Computed values

| Crystal | Case | Theory | Remark | Result |
|---|---|---|---|---|
| amorphous Ga₂O₃ | Ga atom (bonded to 5 O; 3.02 Å from the defect) at interstitial H (charge +1; as a hydroxyl; nearest metals Ga at 2.3 Å, Ga at 2.4 Å, Ga at 2.4 Å, Ga at 2.8 Å and Ga at 3.0 Å) | HSE06 on r2SCAN geometries | such values missed their lab check; a learned potential made the glass; the sign means little, as η is near 1 | quadrupole coupling C_Q of ⁷¹Ga 15.8 MHz |
| a-InGaZnO₄ obtained at a quenching rate of 3 K ps⁻¹ | Ga atom (bonded to 4 O; 2.61 Å from the defect) at interstitial H (charge -1; as H on metal; nearest metals In at 1.8 Å, Ga at 2.1 Å, Ga at 2.6 Å, Ga at 2.8 Å and Ga at 2.8 Å) | HSE06 on r2SCAN geometries | such values missed their lab check; a learned potential made the glass; usually not the lowest form at this charge; includes a lasting rearrangement of the glass | quadrupole coupling C_Q of ⁷¹Ga 15.6 MHz |
| a-Ga-Zn-O (cation ratio Ga:Zn = 1:2) | Ga atom (bonded to 4 O; 2.86 Å from the defect) at an O vacancy (charge +2; the missing O was bonded to 1 Ga and 2 Zn; nearest metals Zn at 2.5 Å, Zn at 2.5 Å, Ga at 2.9 Å, Ga at 3.1 Å and Ga at 3.4 Å) | DFT-r2SCAN | such values missed their lab check; a learned potential made the glass; includes a lasting rearrangement of the glass | quadrupole coupling C_Q of ⁷¹Ga -33.3 MHz; field-gradient asymmetry η 0.50 |
| amorphous In-Ga oxide (In:Ga = 1:5) | Ga atom (bonded to 4 O; 3.89 Å from the defect) at an O vacancy holding one H (charge +1; as H on metal; the missing O was bonded to 3 Ga; nearest metals Ga at 2.0 Å, Ga at 2.2 Å, Ga at 2.7 Å, Ga at 3.0 Å and Ga at 3.3 Å) | LAK on r2SCAN geometries | such values missed their lab check; a learned potential made the glass; includes a lasting rearrangement of the glass | quadrupole coupling C_Q of ⁷¹Ga 19.0 MHz |
| a-In-Ga-O (cation ratio In:Ga = 1:1) | Ga atom (bonded to 5 O; 3.24 Å from the defect) at an O vacancy holding one H (charge -1; as H on metal; the missing O was bonded to 3 In; nearest metals In at 1.7 Å, In at 1.9 Å, In at 2.4 Å, Ga at 3.4 Å and In at 3.4 Å) | LAK on r2SCAN geometries | such values missed their lab check; a learned potential made the glass; metals trap two of the electrons, and in HSE06 such forms are almost never as stable as charge +1 | quadrupole coupling C_Q of ⁷¹Ga 18.3 MHz |
| amorphous In-Ga-Zn oxide (In:Ga:Zn = 1:4:1) | Ga atom (bonded to 4 O; 3.68 Å from the defect) at an O vacancy holding one H (charge +1; as H on metal; the missing O was bonded to 3 Ga; nearest metals Ga at 1.8 Å, Ga at 2.0 Å, Ga at 2.1 Å, Ga at 2.8 Å and Ga at 3.4 Å) | LAK on r2SCAN geometries | such values missed their lab check; a learned potential made the glass | quadrupole coupling C_Q of ⁷¹Ga 16.4 MHz |
| amorphous 4:2:3 indium-gallium-zinc oxide | Ga atom (bonded to 5 O at 1.84 to 2.10 Å), quenched structure 2, no defects | LAK on r2SCAN geometries | such values missed their lab check; a learned potential made the glass | quadrupole coupling C_Q of ⁷¹Ga 13.7 MHz |
| amorphous 1:3:6 indium-gallium-zinc oxide | Ga atom (bonded to 4 O at 1.79 to 1.87 Å), quenched structure 3, no defects | HSE06 on r2SCAN geometries | such values missed their lab check; a learned potential made the glass | quadrupole coupling C_Q of ⁷¹Ga -16.2 MHz |
| amorphous 1:3:2 indium-gallium-zinc oxide | Ga atom (bonded to 4 O; 2.82 Å from the defect) at interstitial H (charge -1; as H on metal; nearest metals Zn at 1.7 Å, In at 1.8 Å, Ga at 2.8 Å, In at 3.2 Å and Zn at 3.2 Å) | LAK on r2SCAN geometries | such values missed their lab check; a learned potential made the glass; the structure isn't a minimum in HSE06; usually not the lowest form at this charge; the sign means little, as η is near 1 | quadrupole coupling C_Q of ⁷¹Ga -10.1 MHz |
| amorphous 3:1:2 indium-gallium-zinc oxide | Ga atom (bonded to 4 O; 3.81 Å from the defect) at an O vacancy holding one H (charge -1; as H on metal; the missing O was bonded to 4 In; nearest metals In at 1.9 Å, In at 2.0 Å, In at 2.3 Å, In at 2.3 Å and Ga at 3.5 Å) | DFT-r2SCAN | such values missed their lab check; a learned potential made the glass; metals trap two of the electrons, and in HSE06 such forms are almost never as stable as charge +1 | quadrupole coupling C_Q of ⁷¹Ga 14.2 MHz; field-gradient asymmetry η 0.82 |
| a-In-Ga-O (cation ratio In:Ga = 1:2) | Ga atom (neighbours O at 1.91, 1.92, 1.94, 1.95 and 1.99 Å; nearest metal Ga at 2.92 Å; 2.41 Å from the defect) at interstitial H (charge +1; as a hydroxyl; nearest metals Ga at 2.4 Å, Ga at 2.4 Å, Ga at 2.7 Å, Ga at 2.8 Å and Ga at 3.0 Å) | HSE06 on r2SCAN geometries | such values missed their lab check; a learned potential made the glass; includes a lasting rearrangement of the glass | quadrupole coupling C_Q of ⁷¹Ga 20.3 MHz; field-gradient asymmetry η 0.25 |
| amorphous 2:3:1 indium-gallium-zinc oxide | Ga atom (bonded to 4 O at 1.80 to 1.89 Å) (the lower in coupling of 2 such), quenched structure 1, no defects | HSE06 on r2SCAN geometries | such values missed their lab check; a learned potential made the glass | quadrupole coupling C_Q of ⁷¹Ga 15.1 MHz |
| amorphous 1:2:1 indium-gallium-zinc oxide | Ga atom (bonded to 4 O and 1 H; to 5 O without the defect; 1.98 Å from the defect) at an O vacancy holding one H (charge -1; as H on metal; the missing O was bonded to 3 Ga; nearest metals Ga at 1.4 Å, Zn at 2.0 Å, Ga at 2.3 Å, Zn at 3.0 Å and Ga at 3.2 Å) | DFT-r2SCAN | such values missed their lab check; a learned potential made the glass; metals trap two of the electrons, and in HSE06 such forms are almost never as stable as charge +1 | quadrupole coupling C_Q of ⁷¹Ga -20.4 MHz; field-gradient asymmetry η 0.76 |
| amorphous 1:1:4 indium-gallium-zinc oxide | Ga atom (with a share of the trapped electrons; neighbours O at 1.83, 1.90 and 1.95 Å; nearest metal Zn at 2.44 Å; 2.75 Å from the defect) at an O vacancy holding one H (charge -1; as H on metal; the missing O was bonded to 2 Ga and 1 Zn; nearest metals Ga at 1.8 Å, Zn at 1.9 Å, Ga at 2.7 Å, Ga at 3.1 Å and Ga at 3.4 Å) | LAK on r2SCAN geometries | such values missed their lab check; a learned potential made the glass; it may ionize in a larger cell; metals trap two of the electrons, and in HSE06 such forms are almost never as stable as charge +1 | quadrupole coupling C_Q of ⁷¹Ga -18.7 MHz; field-gradient asymmetry η 0.54 |
| a-Ga-Zn-O (cation ratio Ga:Zn = 5:1) | Ga atom (bonded to 4 O; 3.56 Å from the defect) at an O vacancy (charge 0; the missing O was bonded to 3 Ga; nearest metals Ga at 1.5 Å, Ga at 1.9 Å, Ga at 2.5 Å, Ga at 3.1 Å and Ga at 3.5 Å) | LAK on r2SCAN geometries | such values missed their lab check; a learned potential made the glass | quadrupole coupling C_Q of ⁷¹Ga -16.7 MHz |
| amorphous Ga-Zn oxide (Ga:Zn = 1:1) | Ga atom (bonded to 4 O at 1.83 to 1.92 Å) (the lower in coupling of 2 such), defect-free, quenched sample 2 | HSE06 on r2SCAN geometries | such values missed their lab check; a learned potential made the glass | quadrupole coupling C_Q of ⁷¹Ga -7.7 MHz |
| a-In-Ga-O (cation ratio In:Ga = 2:1) | Ga atom (bonded to 4 O; 3.33 Å from the defect) at interstitial H (charge +1; as a hydroxyl; nearest metals Ga at 2.3 Å, Ga at 2.5 Å, In at 2.7 Å, In at 3.1 Å and In at 3.3 Å) | DFT-r2SCAN | such values missed their lab check; a learned potential made the glass; includes a lasting rearrangement of the glass | quadrupole coupling C_Q of ⁷¹Ga 18.3 MHz; field-gradient asymmetry η 0.69 |
| amorphous In-Ga-Zn oxide (In:Ga:Zn = 2:2:1) | Ga atom (bonded to 5 O; to 6 O without the defect; 2.45 Å from the defect) at interstitial H (charge +1; as a hydroxyl; nearest metals Ga at 2.5 Å, Ga at 2.5 Å, In at 2.6 Å, Ga at 2.7 Å and In at 3.1 Å) | LAK on r2SCAN geometries | such values missed their lab check; a learned potential made the glass | quadrupole coupling C_Q of ⁷¹Ga -27.2 MHz |
| amorphous 1:1:2 indium-gallium-zinc oxide | Ga atom (bonded to 4 O at 1.82 to 1.88 Å), quenched structure 6, no defects | LAK on r2SCAN geometries | such values missed their lab check; a learned potential made the glass | quadrupole coupling C_Q of ⁷¹Ga -13.1 MHz |
| amorphous 2:1:1 indium-gallium-zinc oxide | Ga atom (with a share of the trapped electrons; neighbours O at 1.86, 1.93 and 1.97 Å; nearest metal In at 2.76 Å; 3.13 Å from the defect) at interstitial H (charge -1; as a hydroxyl; nearest metals Zn at 2.5 Å, Ga at 2.8 Å, In at 2.8 Å, In at 3.0 Å and In at 3.0 Å) | LAK on r2SCAN geometries | such values missed their lab check; a learned potential made the glass; it may ionize in a larger cell; metals trap two of the electrons, and in HSE06 such forms are almost never as stable as charge +1 | quadrupole coupling C_Q of ⁷¹Ga -20.3 MHz; field-gradient asymmetry η 0.60 |
| amorphous In-Ga oxide (In:Ga = 3:1) | Ga atom (bonded to 5 O at 1.83 to 2.21 Å), defect-free, quenched sample 4 | LAK on r2SCAN geometries | such values missed their lab check; a learned potential made the glass | quadrupole coupling C_Q of ⁷¹Ga -19.3 MHz |